Compound & System & Theory & Remark & Result \\
\hline
reaction Ni(CH2CHCH2)(Cp)* + H* → Ni(Cp)* + CH3CHCH2* on Al-terminated Ni2Al3(10-11) & - & RPBE//rev-vdW-DF2 & this method puts whole depositions too far uphill & reaction energy (each species adsorbed separately) -3.14 eV \\
short-circuited Ru(0001)/ZrO$_{2}$(111)/Ru(0001) capacitor with a polar Pca2_1 film & 6 cation planes thick, hcp Ru strained to fit the film, abrupt single-domain model, polarization counted from cubic fluorite, with 1 O added for each outermost cation at its top interface, polarized toward the top interface & PBEsol on r2SCAN+rVV10 geometries & not checked against measurements & out-of-plane electric field in the film (negative if it opposes the polarization) 2.9 MV/cm \\